Computed values

Q: What does DFT (r2SCAN) give for Hf at the Cu(111)/3C-SiC(111) coincidence interface with Si-terminated SiC (ground-state solute site, one solute per 0.72 nm² of interface, lattice-matched at 13:9 surface cells with a 13.9° twist, SiC strained by -1.4% and -1.4%) (remark: an idealized interface, with no sites tried inside the SiC)?
A: The r_min(Hf–Cu) measured from the solute is 2.57 angstrom, the r_min(Hf–C) measured from the solute is 2.59 angstrom, the r_min(Hf–Si) measured from the solute is 2.72 angstrom, the net Bader charge of the Hf solute is 1.57 e, the Hirshfeld magnetic moment of the Hf solute is 0.00 μB and the Voronoi volume of the Hf solute is 13.3 Å3.